{"formula": "Ag₈Cu₈Hg₈FeGe₇S₃₂", "sg": "No. 82", "xc": "r²SCAN", "modulus of rigidity [GPa]": 20, "Young's modulus [GPa]": 55}
{"formula": "B₂C₁₈O₄F₁₂", "sg": "No. 14", "xc": "HSE", "calculated E_gap [eV]": 1.82}
{"formula": "NbNiSi", "sg": "Pnma", "case": "(210) surface", "xc": "RPBE", "remark": "on (210), S next to Nb, H to Nb and Ni", "activation barrier Ea for H₂S(ads) dissociation calculated with the RPBE functional [eV]": 0.31, "RPBE energy of the H₂S dissociation transition state relative to the gas-phase molecule and clean surface [eV]": -0.29, "RPBE dissociative adsorption energy of H₂S (adjacent fragments) [eV]": -1.51}
{"formula": "monoclinic disilver carbonate", "xc": "r²SCAN+rVV10", "calculated density [g/cm3]": 6.32, "energy relative to the most stable decomposition products [meV/atom]": -85, "energy of cohesion [eV per atom]": 4.64, "measured": "density 6.077 g/cm³ (given as specific gravity)"}
{"formula": "Fe₇Si₄O₁₆", "sg": "No. 1", "xc": "r²SCAN+U", "magnetization M [μB/atom]": 0.07}
{"formula": "Li₂CuAlO₄", "sg": "No. 10", "xc": "r²SCAN", "modulus of rigidity [GPa]": 97, "Young's modulus [GPa]": 239}
{"formula": "β-divanadium nitride", "sg": "No. 162", "case": "(11-21) surface", "xc": "r²SCAN", "E_vac − EF [eV]": 4.33}
{"formula": "chalcopyrite MgSnAs₂", "sg": "No. 122", "case": "gap: G0W0, wavelength: 589, thickness: 500", "xc": "r²SCAN+rVV10 with independent particles and G0W0's gap, at long wavelengths", "n(0) (IPA)": 3.03, "Δn(ω→0) in the IPA": 0.040}
{"formula": "Ti₂Te", "sg": "No. 62", "case": "(100) surface", "xc": "r²SCAN", "surface energy [J/m2]": 0.94}
{"formula": "LiCd₂GaS₄", "sg": "No. 121", "xc": "r²SCAN+rVV10", "volume [Å³ per atom]": 22.4}
{"formula": "thorium digermanide (ThGe₂)", "sg": "No. 65", "case": "(041) surface", "xc": "r²SCAN", "E_vac − EF [eV]": 3.60}
{"formula": "TiMoN₂", "sg": "No. 59", "xc": "r²SCAN", "volume [Å³ per atom]": 9.7}
{"formula": "BiOS", "sg": "No. 139", "case": "neutral missing sulfur atom (V_S)", "xc": "r²SCAN+D4 with the RPA's correction", "RPA-corrected E_f(V_S) [eV]": 0.77}
{"formula": "Ni₂SnSe₃", "sg": "No. 164", "xc": "LDA", "magnetization M [μB/atom]": 0.00}
{"formula": "Ba24CoSn7O40", "sg": "I-4", "xc": "r²SCAN", "bulk modulus K [GPa]": 46}
{"formula": "HfSi₂O₆", "sg": "No. 15", "xc": "r²SCAN+rVV10", "calculated density [g/cm3]": 4.87, "energy relative to the most stable decomposition products [meV/atom]": 64, "energy of cohesion [eV per atom]": 7.01}
{"formula": "Nb₂PtAl₃", "sg": "No. 194", "case": "(10-10) surface", "xc": "r²SCAN", "OH adsorption energy (r2SCAN) [eV]": -2.06, "energy of chlorine adsorption with the regularized-restored SCAN (r²SCAN) functional [eV]": -2.42, "E_ads(Cl) − E_ads(OH) (r²SCAN) [eV]": -0.358}
{"formula": "V₂CuC", "sg": "No. 194", "xc": "r²SCAN", "calculated density [g/cm3]": 6.50, "energy relative to the most stable decomposition products [meV/atom]": 166, "energy of cohesion [eV per atom]": 5.48, "electronic density of states at the Fermi level N(EF) [per eV per atom]": 0.81}
{"formula": "sylvanite (AgAuTe₄)", "xc": "r²SCAN", "modulus of rigidity [GPa]": 18, "Young's modulus [GPa]": 46}
{"formula": "Rb₂TeSe₄", "sg": "No. 12", "xc": "r²SCAN+rVV10", "E_form [eV per atom]": -0.75}
{"formula": "Hf₄NbN₅", "sg": "No. 187", "case": "(20-21) surface", "xc": "r²SCAN", "surface energy [J/m2]": 2.16}
{"formula": "CaFeAsO₅", "sg": "No. 2", "xc": "r²SCAN+U", "E_form [eV per atom]": -2.05}
{"formula": "Be15VO16", "sg": "P1", "xc": "r²SCAN", "bulk modulus K [GPa]": 213}
{"formula": "FeCo₅Ga₄", "sg": "No. 123", "case": "(110) surface", "xc": "r²SCAN", "E_vac − EF [eV]": 4.83}
{"formula": "strontium trisulfide (SrS₃)", "sg": "No. 113", "xc": "r²SCAN", "magnetization M [μB/atom]": 0.00}
{"formula": "SrB₄", "sg": "No. 127", "case": "no spin", "xc": "r²SCAN+rVV10", "volume [Å³ per atom]": 11.3}
{"formula": "LaBiO₂I₂", "sg": "No. 51", "xc": "optB86b-vdW", "calculated density [g/cm3]": 6.89, "energy relative to the most stable decomposition products [meV/atom]": 6}
{"formula": "Sn5Se7", "sg": "C2/m", "xc": "r²SCAN", "bulk modulus K [GPa]": 28}
{"formula": "La₂Cu₇Ga₃", "sg": "No. 10", "xc": "r²SCAN", "E_form [eV per atom]": -0.34}
{"formula": "Hf₂Cu₂Ga₃", "sg": "No. 63", "xc": "r²SCAN", "bulk modulus K [GPa]": 136}
{"formula": "Zn₇Mo₆O₂₄", "sg": "No. 2", "xc": "r²SCAN+U", "E_form [eV per atom]": -1.82}
{"formula": "Ba4CaTi5O15", "sg": "P4/mmm", "xc": "r²SCAN", "E_form [eV per atom]": -3.39}